First-principles data

hydroxylated m-HfO₂(1̄11) with terminal and bridging OH coverages of 2.3 and 2.3 nm⁻², intact adsorbed AlHMe2, coverage = 0.76/nm2 by r2SCAN on r2SCAN+rVV10 geometries (remark: a bond of the surface opens) -> shift of the vacuum level by the adsorbate (relative to the adsorbate-free surface) 0.17 eV